Simulation summary

Calculations on the reaction SiH4(g) + H* → SiH3* + H2(g) (exchange with a surface group; the molecule's Si atom gives one of its own H atoms to the leaving group, and takes the surface's) at a surface C atom on hydrogen-terminated 4H-SiC(000-1) surface (0.98 nm² supercell) with RPBE//r2SCAN+rVV10 (remark: not checked against measurements) yield an adsorption energy E_ads of the reactant (negative = exothermic) of 0.08 eV, a net energy change from isolated reactants to isolated products of 0.27 eV, an energy change on going from infinitely separated reactants to surface-bound products, before any desorb of 0.29 eV and a gaseous product desorption energy of -0.01 eV.
Calculations on the etch step (*Si)SiCl3 + Cl2(g) → *SiCl + SiCl4(g) (Cl2 breaking the last Si-Si back bond) on Si(111), with one H on each top Si atom (1.15 nm² cell) with rev-vdW-DF2//r2SCAN+rVV10 (remark: not checked against measurements) yield an E_ads before reaction (negative = bound) of -0.28 eV, an energy of reaction between the separated reactants and the separated products of -2.99 eV, an E(adsorbed products) − E(separated reactants) of -3.17 eV and an E_des of the gaseous product of 0.17 eV.